Calculated properties

Mg5ZnO6 (space group P-3m1) | DFT-LDA | minimum optical phonon frequency ω$_{min}$ at the Γ point (imaginary modes negative) 100.8 1/cm | orientationally averaged electronic relative permittivity ε$_{r}$,∞ 3.354 | zero-frequency electronic refractive index (directional average) 1.831 | signed birefringence (n$_{ε}$ − n$_{ω}$) -0.015
sulvanite NbCu$_{3}$S$_{4}$, +2% uniaxial strain along [001] | GGA-PBEsol | minimum optical phonon frequency ω$_{min}$ at the Γ point (imaginary modes negative) 89.53 1/cm
SnO$_{2}$ (space group Fd$\bar{3}$m) | GGA-PBEsol | minimum optical phonon frequency ω$_{min}$ at the Γ point (imaginary modes negative) -129.7 1/cm | orientationally averaged electronic relative permittivity ε$_{r}$,∞ 2.709 | zero-frequency electronic refractive index (directional average) 1.646 | signed birefringence (n$_{ε}$ − n$_{ω}$) 0.000 [measured: SnO2 (cassiterite (rutile), P42/mnm): size of the birefringence = 0.097 (at 589 nm); SnO2 (rutile, P42/mnm): electronic permittivity = 3.9, refractive index = 2.006]
L10 FeNi (space group P4/mmm) | CHGNet 0.3.0 (machine-learned potential) | minimum optical phonon frequency ω$_{min}$ at the Γ point (imaginary modes negative) 129.2 1/cm
NbTiGe$_{2}$ (space group R$\bar{3}$m) | GGA-PBEsol | minimum optical phonon frequency ω$_{min}$ at the Γ point (imaginary modes negative) 170.1 1/cm
Sn$_{2}$S$_{3}$Se (space group P3m1), at 1 GPa | PBE+D3(BJ) | minimum optical phonon frequency ω$_{min}$ at the Γ point (imaginary modes negative) 33.69 1/cm
PdAgCuIn (space group P3m1) | GGA-PBEsol | minimum optical phonon frequency ω$_{min}$ at the Γ point (imaginary modes negative) 71.10 1/cm
BeZnSeTe (space group P3m1) | GGA-PBE | minimum optical phonon frequency ω$_{min}$ at the Γ point (imaginary modes negative) 60.50 1/cm
Sn$_{2}$Al$_{2}$CeLa (space group P$\bar{6}$m2) | PET-OMat-S (machine-learned potential) | minimum optical phonon frequency ω$_{min}$ at the Γ point (imaginary modes negative) -33.69 1/cm
MoVN$_{2}$ (space group P$\bar{6}$m2), +2% biaxial strain in the (0001) plane | MACE-MPA-0 (machine-learned potential) | minimum optical phonon frequency ω$_{min}$ at the Γ point (imaginary modes negative) 91.13 1/cm
C40 CrSi2 (space group P6222), at 3 GPa | PET-OMAD-S (machine-learned potential) | minimum optical phonon frequency ω$_{min}$ at the Γ point (imaginary modes negative) 193.8 1/cm
CuAl (space group P$\bar{6}$m2), +2% uniaxial strain along [1-100] | GGA-PBEsol | minimum optical phonon frequency ω$_{min}$ at the Γ point (imaginary modes negative) 182.8 1/cm
WNbS$_{4}$, nanosheet | GFN1-xTB (tight binding) | minimum optical phonon frequency ω$_{min}$ at the Γ point (imaginary modes negative) 107.7 1/cm
L12 Al$_{3}$Li | PBE+D3 | minimum optical phonon frequency ω$_{min}$ at the Γ point (imaginary modes negative) 217.1 1/cm
Ni$_{3}$Mn$_{2}$Fe (space group P4mm) | MACE-MPA-0 (machine-learned potential) | minimum optical phonon frequency ω$_{min}$ at the Γ point (imaginary modes negative) 99.83 1/cm
BiNaPI (space group R3m), on the lattice of AgBiPI | GGA-PBEsol | minimum optical phonon frequency ω$_{min}$ at the Γ point (imaginary modes negative) 74.05 1/cm
Ag$_{3}$Pd (space group I4/mmm) | EAM (force field) | minimum optical phonon frequency ω$_{min}$ at the Γ point (imaginary modes negative) 117.8 1/cm
InAl$_{2}$AsBi$_{2}$ (space group Cm), on the lattice of InAl2AsSb2 | PET-MAD-S 1.6 (machine-learned potential) | minimum optical phonon frequency ω$_{min}$ at the Γ point (imaginary modes negative) 36.42 1/cm
NiCo$_{4}$Mn$_{3}$ (space group Amm2) | MEAM (force field) | minimum optical phonon frequency ω$_{min}$ at the Γ point (imaginary modes negative) 128.6 1/cm
InS (space group P-6m2), +3% biaxial strain in the (0001) plane | PBE+D3(BJ) | minimum optical phonon frequency ω$_{min}$ at the Γ point (imaginary modes negative) 25.74 1/cm
Al$_{2}$GaInN$_{4}$ (space group I$\bar{4}$), at 5 GPa | GGA-PBEsol | minimum optical phonon frequency ω$_{min}$ at the Γ point (imaginary modes negative) 175.3 1/cm | orientationally averaged electronic relative permittivity ε$_{r}$,∞ 5.583
α-LiH$_{2}$N (space group I$\bar{4}$), -4.5% biaxial strain in the (110) plane, other dimensions held | r2SCAN meta-GGA | minimum optical phonon frequency ω$_{min}$ at the Γ point (imaginary modes negative) 102.5 1/cm | orientationally averaged electronic relative permittivity ε$_{r}$,∞ 2.687 | zero-frequency electronic refractive index (directional average) 1.639
SnGe3 (space group P3m1), +1.5% shear strain between [1-100] and [11-20] | GGA-PBEsol | minimum optical phonon frequency ω$_{min}$ at the Γ point (imaginary modes negative) 36.27 1/cm
CO$_{2}$ (space group C222$_{1}$) | GGA-PBEsol | minimum optical phonon frequency ω$_{min}$ at the Γ point (imaginary modes negative) -112.5 1/cm | orientationally averaged electronic relative permittivity ε$_{r}$,∞ 3.241 | zero-frequency electronic refractive index (directional average) 1.800 [measured: CO2 (cubic): refractive index = 1.4 (at 589 nm, solid CO2)]